Relaxed structures from a DFT study of the etch step (*Si)3Si(OH) + HCl(g) → (*Si)2SiCl(OH) + *SiH (HCl breaking the Si-Si back bond) on Si(111), with one OH on each top Si atom

They can include metastable forms, forms that only their symmetry keeps from distorting, and reference structures, such as a clean host or a free molecule. Many lattices were held, and may come from another functional. Learned potentials proposed many of the starting structures, and made any amorphous part.

A slab (1 Cl, 19 H, 9 O and 54 Si atoms), relaxed in r2SCAN+rVV10 with the first 27 atoms held:
83
Lattice="11.531 0 0 -5.7655 9.9861 0 0 0 27.5" pbc="T T F"
H 1.922 1.11 6
H 5.765 1.11 6
H 9.609 1.11 6
H 0 4.439 6
H 3.844 4.439 6
H 7.687 4.439 6
H -1.922 7.768 6
H 1.922 7.768 6
H 5.765 7.768 6
Si 1.922 1.11 7.495
Si 5.766 1.11 7.495
Si 9.609 1.11 7.495
Si 0 4.438 7.495
Si 3.844 4.438 7.495
Si 7.687 4.438 7.495
Si -1.922 7.767 7.495
Si 1.922 7.767 7.495
Si 5.766 7.767 7.495
Si 0 0 8.28
Si 3.844 0 8.28
Si 7.687 0 8.28
Si -1.922 3.329 8.28
Si 1.922 3.329 8.28
Si 5.766 3.329 8.28
Si -3.844 6.658 8.28
Si 0 6.658 8.28
Si 3.844 6.658 8.28
Si 3.859 0.045 10.637
Si 11.515 0.001 10.625
Si 5.755 3.348 10.636
Si 9.604 3.313 10.62
Si 0.041 6.649 10.643
Si -3.8 6.683 10.575
Si 3.854 6.653 10.639
Si 1.918 9.978 10.628
Si 1.915 3.326 10.65
Si -1.91 5.543 11.345
Si 5.832 5.591 11.347
Si -3.831 8.891 11.337
Si -0.012 2.212 11.434
Si 7.67 2.215 11.391
Si -0.008 8.875 11.412
Si 3.837 8.868 11.431
Si 3.836 2.258 11.502
Si 1.956 5.524 11.499
Si -3.89 8.771 13.649
Si 7.629 2.159 13.733
Si -2.042 5.509 13.665
Si 5.803 5.566 13.676
Si -0.048 2.167 13.796
H 4.503 4.84 13.783
Si -0.043 8.827 13.763
Si 3.8 8.825 13.793
Si 3.76 2.128 13.893
Si 1.823 5.501 13.889
Si 1.837 0.924 14.527
Si 9.542 1.062 14.547
Si -0.176 4.42 14.493
Si 7.626 4.361 14.506
Si -1.978 7.694 14.487
Si 5.747 7.737 14.537
Si 5.733 1.044 14.576
Si 1.87 7.737 14.604
Si 3.122 3.999 15.202
O -1.987 7.5 16.149
O 1.798 0.581 16.165
O 5.832 0.92 16.238
O 9.491 1.001 16.213
O 7.737 4.257 16.168
O -0.297 4.446 16.184
O 5.945 7.771 16.187
O 2.094 3.306 16.315
O 1.835 7.723 16.262
Cl 4.526 4.826 16.517
H -0.66 5.269 16.541
H 6.293 8.614 16.513
H 1.287 3.809 16.56
H 7.519 5.065 16.648
H 1.869 1.407 16.675
H 5.964 1.752 16.708
H 9.413 1.857 16.652
H -2.027 8.315 16.664
H 1.932 8.581 16.694

A slab (1 Cl, 19 H, 9 O and 54 Si atoms), relaxed in r2SCAN+rVV10 with the first 27 atoms held:
83
Lattice="11.531 0 0 -5.7655 9.9861 0 0 0 27.5" pbc="T T F"
H 1.922 1.11 6
H 5.765 1.11 6
H 9.609 1.11 6
H 0 4.439 6
H 3.843 4.439 6
H 7.687 4.439 6
H -1.922 7.767 6
H 1.922 7.767 6
H 5.765 7.767 6
Si 1.922 1.11 7.495
Si 5.765 1.11 7.495
Si 9.609 1.11 7.495
Si 0 4.438 7.495
Si 3.844 4.438 7.495
Si 7.687 4.438 7.495
Si -1.922 7.767 7.495
Si 1.922 7.767 7.495
Si 5.766 7.767 7.495
Si 0 0 8.28
Si 3.844 0 8.28
Si 7.687 0 8.28
Si -1.922 3.329 8.28
Si 1.922 3.329 8.28
Si 5.766 3.329 8.28
Si -3.844 6.657 8.28
Si 0 6.657 8.28
Si 3.844 6.657 8.28
Si -0.001 0.003 10.62
Si 3.844 0.003 10.637
Si 7.672 0.009 10.641
Si 1.931 3.32 10.627
Si 5.76 3.321 10.641
Si 9.606 3.314 10.623
Si 0.013 6.674 10.611
Si 3.854 6.66 10.617
Si 7.682 6.654 10.625
Si -1.903 5.544 11.344
Si 0.003 2.22 11.407
Si 5.763 5.54 11.424
Si 1.93 5.551 11.365
Si -3.848 8.874 11.401
Si 3.839 8.882 11.383
Si 3.844 2.213 11.459
Si 7.684 2.228 11.459
Si -0.01 8.874 11.45
Si -1.861 5.545 13.67
Si 1.933 5.572 13.692
Si -3.853 8.881 13.748
Si 3.849 8.9 13.719
Si 0.016 2.231 13.756
Si 3.851 2.217 13.833
Si 7.689 2.215 13.842
Si 5.739 5.555 13.787
Si -0.006 8.86 13.823
Si 7.735 4.496 14.431
Si 0.045 4.458 14.513
Si -1.963 7.718 14.516
Si 1.966 7.771 14.525
Si 5.756 7.788 14.531
Si 1.914 1.103 14.561
Si 5.764 1.081 14.62
Si 9.648 1.113 14.553
Si 3.792 4.457 14.564
O 1.891 1.095 16.225
O 9.811 1.08 16.21
O 0.041 4.582 16.171
O 3.534 4.609 16.191
O 7.969 4.723 16.162
O -2.145 7.389 16.159
O 2.19 7.81 16.178
O 5.817 7.857 16.195
O 5.795 0.888 16.257
H -3.167 5.582 16.428
H 1.061 0.799 16.62
H 0.83 4.23 16.604
H 5.011 7.577 16.648
H 9.117 0.622 16.699
H 1.593 7.27 16.707
H -2.336 8.146 16.728
H 5.825 1.702 16.803
H 4.249 4.281 16.779
H 7.183 4.326 16.87
Cl 6.004 3.622 17.754

A slab (1 Cl, 19 H, 9 O and 54 Si atoms), relaxed in r2SCAN+rVV10 with the first 27 atoms held:
83
Lattice="11.531 0 0 -5.7655 9.9861 0 0 0 27.5" pbc="T T F"
H 1.922 1.11 6
H 5.765 1.11 6
H 9.609 1.11 6
H 0 4.439 6
H 3.843 4.439 6
H 7.687 4.439 6
H -1.922 7.767 6
H 1.922 7.767 6
H 5.765 7.767 6
Si 1.922 1.11 7.495
Si 5.765 1.11 7.495
Si 9.609 1.11 7.495
Si 0 4.438 7.495
Si 3.844 4.438 7.495
Si 7.687 4.438 7.495
Si -1.922 7.767 7.495
Si 1.922 7.767 7.495
Si 5.766 7.767 7.495
Si 0 0 8.28
Si 3.844 0 8.28
Si 7.687 0 8.28
Si -1.922 3.329 8.28
Si 1.922 3.329 8.28
Si 5.766 3.329 8.28
Si -3.844 6.657 8.28
Si 0 6.657 8.28
Si 3.844 6.657 8.28
Si 3.837 0.001 10.622
Si 7.683 0.007 10.642
Si 1.93 3.326 10.628
Si 5.768 3.33 10.637
Si 9.61 3.306 10.618
Si 0.01 6.665 10.607
Si 3.848 6.666 10.629
Si 7.674 6.656 10.629
Si 5.763 9.983 10.63
Si -1.911 5.536 11.326
Si 0.008 2.217 11.409
Si 3.852 2.213 11.421
Si 5.755 5.544 11.443
Si 1.926 5.552 11.39
Si -3.844 8.875 11.415
Si -0.014 8.876 11.402
Si 3.84 8.881 11.431
Si 7.687 2.227 11.453
Si -1.862 5.548 13.644
Si 1.931 5.563 13.731
Si -0.012 8.867 13.75
Si 0.031 2.213 13.758
Si 3.874 2.206 13.775
Si 7.705 2.213 13.834
Si 5.731 5.548 13.818
Si -3.843 8.869 13.768
Si 3.839 8.87 13.791
Si 7.742 4.496 14.42
Si 1.951 1.099 14.547
Si 0.027 4.441 14.509
Si -1.933 7.72 14.507
Si 1.898 7.765 14.547
Si 5.779 1.068 14.583
Si 9.654 1.1 14.564
Si 3.789 4.415 14.571
Si 5.774 7.769 14.573
O 5.801 0.826 16.218
O 1.914 1.02 16.21
O 9.693 0.956 16.224
O 3.5 4.403 16.201
O -0.028 4.499 16.176
O 7.99 4.713 16.159
O -2.078 7.459 16.16
O 1.778 7.684 16.206
O 5.836 7.663 16.228
H -3.196 5.59 16.428
H 0.811 4.717 16.601
H 9.917 1.747 16.726
H 2.329 1.752 16.682
H -1.264 7.517 16.674
H 1.822 8.531 16.666
H 5.942 8.489 16.713
H 5.904 1.624 16.778
H 4.269 4.218 16.783
H 7.201 4.296 16.857
Cl 6.05 3.545 17.729
